Computed values

Q: What does DFT (PBEsol) give for GeTa$_3$C$_3$Sn (space group Amm2)?
A: The K$_0$ is 136 GPa.

Task: estimate the DFT (PBEsol) result for GaVO$_4$ (gallium vanadate) (space group I4$_1$/a).
Answer: K$_0$ 45 GPa

Task: estimate the r2SCAN meta-GGA result for InAl4As3P2 (space group Imm2).
Answer: K$_0$ 78 GPa

Q: What does PET-OMAD-S (machine-learned potential) give for Mg2Zn3CdSe4Te2 (space group Cm)?
A: The K$_0$ is 48 GPa.

Q: What does SevenNet-l3i5 (machine-learned potential) give for InGa$_4$P$_3$Sb$_2$ (space group R3m)?
A: The K$_0$ is 55 GPa.

Q: What does DFT (PBEsol) give for HfRh$_2$Zn (space group Pmmm)?
A: The K$_0$ is 198 GPa.

Task: estimate the HISS+SOC result for BaCa$_4$Bi$_2$O$_2$ (space group Pmm2).
Answer: K$_0$ 50 GPa

Experimentally, SrSi2 (SrSi2 type, P4332) has a bulk modulus of 50.3 GPa.
Task: estimate the DFT (PBEsol) result for SrSi$_2$ (strontium disilicide) (space group P6$_3$/mmc).
Answer: K$_0$ 59 GPa

Q: What does PET-OMAD-S (machine-learned potential) give for Cd$_2$Hg$_4$TeS$_3$Se$_2$ (space group P1)?
A: The K$_0$ is 52 GPa.

Q: What does GFN1-xTB (tight binding) give for Cu$_2$ZnBr$_4$ (space group I-42m)?
A: The K$_0$ is 19 GPa.

Q: What does PET-MAD-S 1.6 (machine-learned potential) give for Ba$_2$CaScSb$_2$ (space group P-4m2)?
A: The K$_0$ is 36 GPa.

Q: What does HSE06 hybrid DFT give for Ba3FeBi2O9 (space group P-3m1)?
A: The K$_0$ is 135 GPa.

Task: estimate the HSE06 hybrid DFT result for MgY$_3$O (space group Pmmm).
Answer: K$_0$ 61 GPa

Task: estimate the DFT (PBEsol) result for Lu$_6$AlGaN$_2$ (space group Fm-3m).
Answer: K$_0$ 107 GPa

Task: estimate the PET-OMat-S (machine-learned potential) result for Ru$_3$CoNi$_2$ (space group Pmmm).
Answer: K$_0$ 240 GPa

Task: estimate the DFT (PBEsol) result for Cr$_2$MoSi (space group Ama2).
Answer: K$_0$ 263 GPa

Q: What does PET-OMAD-S (machine-learned potential) give for TiPtGe (space group P6$_3$mc)?
A: The K$_0$ is 148 GPa.

Q: What does MACE-MPA-0 (machine-learned potential) give for ZrPtGa (space group P63/mmc)?
A: The K$_0$ is 141 GPa.

Q: What does DFT-LDA give for TiSb$_2$O$_6$F$_2$ (space group P-3)?
A: The K$_0$ is 37 GPa.

Q: What does MACE-MPA-0 (machine-learned potential) give for Y2ScNa3O6 (space group C2/m)?
A: The K$_0$ is 89 GPa.

As measured, Cr2GaC (MAX 211) has a bulk modulus of 188 GPa (anvil cell compression).
Task: estimate the DFT (PBEsol) result for Cr2GaC (space group C2/m) (remark: doubtful: it relaxed to a cell whose proportions differ from the given one's by over 8%).
Answer: K$_0$ 186 GPa

Q: What does DFT (PBEsol) give for SrSWO6 (space group P3)?
A: The K$_0$ is 49 GPa.

Task: estimate the PET-OMat-S (machine-learned potential) result for TiNbMoZn (space group P4mm).
Answer: K$_0$ 142 GPa

Task: estimate the r2SCAN meta-GGA result for TaW (space group Cmme).
Answer: K$_0$ 254 GPa

Q: What does PET-OMat-S+D3(BJ) (machine-learned potential) give for CdHgZn$_3$S$_5$ (space group R3m)?
A: The K$_0$ is 67 GPa.

Q: What does HSE06 hybrid DFT give for ZrAgAl (space group P-6m2)?
A: The K$_0$ is 114 GPa.

Q: What does MACE-MPA-0 (machine-learned potential) give for SnPbGe$_2$CSi$_3$ (space group Pm) (remark: doubtful: it relaxed to a cell whose proportions differ from the given one's by over 8%)?
A: The K$_0$ is 54 GPa.

Q: What does DFT (PBEsol) give for Zn$_4$IrCu (space group I4/mmm)?
A: The K$_0$ is 121 GPa.

Q: What does DFT-LDA give for KBaSb (space group P6$_3$/mmc)?
A: The K$_0$ is 28 GPa.

Q: What does SevenNet-0 (machine-learned potential) give for RbInC2O6 (space group R-3)?
A: The K$_0$ is 37 GPa.

Task: estimate the PET-MAD-S 1.6 (machine-learned potential) result for InAlBP3 (space group Cm).
Answer: K$_0$ 92 GPa

Q: What does MACE-MPA-0 (machine-learned potential) give for BaAuSn (space group P63/mmc)?
A: The K$_0$ is 33 GPa.